## cubic Laves phase NpNi₂
r²SCAN results
bulk elastic modulus: 131 GPa

## Sc₂TiO₅ (space group Cmcm)
r²SCAN results
bulk elastic modulus: 176 GPa

## Sc₂Zr₇In (space group P2₁/m)
r²SCAN results
bulk elastic modulus: 85 GPa

## GdMg4Cu2Au2 (space group I4/mmm)
r²SCAN results
bulk elastic modulus: 71 GPa

## LiPt₂Zn (space group P4/mmm)
r²SCAN results
bulk elastic modulus: 153 GPa

## Ta3Cr3BP2 (space group P-62m)
r²SCAN results
bulk elastic modulus: 268 GPa

## LaIn₂ (space group Imma)
r²SCAN results
bulk elastic modulus: 57 GPa

## V₂B₃ (space group Cmcm)
GGA-PBE results
bulk elastic modulus: 281 GPa